Computed values

## corundum (Al2O3), complex of Al-site C and Al-site La, charge +2, spin 1/2, about C1 symmetry, nucleus: Al with 6 O at 1.80 to 1.98 Å, 1.85 Å from the atom with the most spin
r2SCAN on HSE06 geometries results
aluminum-27 nuclear quadrupole coupling eQV_zz/h: -6.77 MHz
∫(ρ↑ − ρ↓) dV over the atom's Voronoi cell: -0.005 electrons

## wurtzite AlN in P6_3mc, complex of Al-site Ga and a missing N atom, charge 0, spin 1/2, about C1 symmetry, nucleus: Al with 3 N at 1.89 to 1.91 Å, 2.96 Å from the atom with the most spin
DD-PBE0 on HSE06 geometries results
aluminum-27 nuclear quadrupole coupling eQV_zz/h: 10.2 MHz
∫(ρ↑ − ρ↓) dV over the atom's Voronoi cell: 0.084 electrons

## rutile SnO2 in P4_2/mnm, complex of Sn-site Al and Sn-site Al, charge -1, spin 1/2, about Cs symmetry, nucleus: Al with 6 O at 1.87 to 2.16 Å, part of the defect, 2.16 Å from the atom with the most spin
r2SCAN on HSE06 geometries results
aluminum-27 nuclear quadrupole coupling eQV_zz/h: -3.50 MHz
∫(ρ↑ − ρ↓) dV over the atom's Voronoi cell: -0.008 electrons

## monoclinic ZrO2, complex of Zr-site Al and O-site C, charge +2, spin 1/2, on the O site with 3 Zr at a mean 2.09 Å, about C1 symmetry, nucleus: Al with 4 O at 1.81 to 1.94 Å and 1 C at 1.94 Å, part of the defect, 1.94 Å from the atom with the most spin
r2SCAN on HSE06 geometries results
aluminum-27 nuclear quadrupole coupling eQV_zz/h: -7.96 MHz
∫(ρ↑ − ρ↓) dV over the atom's Voronoi cell: 0.031 electrons